{"compound": "Al₃Cu", "space_group": "Pm3̄m", "method": "MACE-MPA-0 (machine-learned potential)", "formation enthalpy [eV per atom]": -0.03}
{"compound": "Cu₂MnZr", "space_group": "P4mm", "method": "DFT-LDA", "remark": "doubtful: it includes the strain energy of another functional's geometry", "formation enthalpy [eV per atom]": 0.18}
{"compound": "NbSe₂Te₂W", "space_group": "P3m1", "method": "rev-vdW-DF2", "formation enthalpy [eV per atom]": -0.45}
{"compound": "CoFeMnPt", "space_group": "Amm2", "method": "DFT (PBE)", "formation enthalpy [eV per atom]": -0.09}
{"compound": "ScGaTe3", "space_group": "P3m1", "method": "r2SCAN+SOC", "remark": "doubtful: it includes the strain energy of another functional's geometry", "formation enthalpy [eV per atom]": -0.61}
{"compound": "AsB₃Sb₂", "space_group": "I4̄m2", "method": "PET-OMat-S (machine-learned potential)", "formation enthalpy [eV per atom]": 0.30}
{"compound": "Ag₂AlGaS₄", "space_group": "I4̄", "method": "DFT (PBEsol)", "formation enthalpy [eV per atom]": -0.65}
{"compound": "CaSi₂", "space_group": "I4/mmm", "method": "r2SCAN meta-GGA", "formation enthalpy [eV per atom]": -0.14, "experiment": "CaSi2 (R-3m): formation enthalpy = -151.04 kJ/mol"}
{"compound": "ordered Ga₀.₅Al₀.₅N", "space_group": "Pm", "method": "DFT-LDA", "formation enthalpy [eV per atom]": -1.30}
{"compound": "O₃PbSn", "space_group": "P4mm", "method": "MS2", "formation enthalpy [eV per atom]": -1.60}
{"compound": "N₂NbTi", "space_group": "R3m", "method": "r2SCAN+rVV10", "remark": "doubtful: it includes the strain energy of another functional's geometry", "formation enthalpy [eV per atom]": -1.35}
{"compound": "CsLiO₆Ta₂", "space_group": "Fm3̄m", "method": "optB88-vdW", "remark": "doubtful: it includes the strain energy of another functional's geometry", "formation enthalpy [eV per atom]": -2.80}
{"compound": "Al2SeS", "space_group": "R3m", "method": "PBE+D3(BJ)", "formation enthalpy [eV per atom]": -0.78}
{"compound": "C₆GePb₃", "space_group": "R3m", "method": "DFT (PBE)", "remark": "doubtful: it includes the strain energy of another functional's geometry", "formation enthalpy [eV per atom]": 1.15}
{"compound": "ordered Sc₀.₇₅In₀.₂₅N", "space_group": "Pm3̄m", "method": "DFT (PBE)", "formation enthalpy [eV per atom]": -1.31}
{"compound": "Co₅Ge₂Zn₃", "space_group": "Cmcm", "method": "DFT (PBE)", "formation enthalpy [eV per atom]": -0.04}
{"compound": "Fe₂Ni₉Pt", "space_group": "Cmmm", "method": "TPSS", "remark": "doubtful: it includes the strain energy of another functional's geometry", "formation enthalpy [eV per atom]": -0.06}
{"compound": "Hg8S7Se", "space_group": "P3m1", "method": "RPBE", "remark": "doubtful: it includes the strain energy of another functional's geometry", "formation enthalpy [eV per atom]": 0.12}
{"compound": "MoSSe", "space_group": "P63mc", "method": "PET-OMat-S (machine-learned potential)", "remark": "doubtful: it includes the strain energy of another functional's geometry", "formation enthalpy [eV per atom]": -0.75}
{"compound": "Cu3Au-type Cu₃Pd", "method": "DFT (PBEsol)", "formation enthalpy [eV per atom]": -0.10}
{"compound": "CGeSnV", "space_group": "P3m1", "method": "PET-OMat-S (machine-learned potential)", "formation enthalpy [eV per atom]": 0.65}
{"compound": "N-phase NaNbO₃", "method": "MACE-MPA-0+D3(BJ) (machine-learned potential)", "formation enthalpy [eV per atom]": -2.62, "experiment": "NaNbO3 (rhombic, Pbcm): formation enthalpy = -1325 kJ/mol (298 K)"}
{"compound": "Sc2Ga2AlN5", "space_group": "C2/m", "method": "DFT (PBEsol)", "formation enthalpy [eV per atom]": -1.13}
{"compound": "Al₂BiO₆Ru", "space_group": "R3", "method": "DFT (PBEsol)", "formation enthalpy [eV per atom]": -1.89}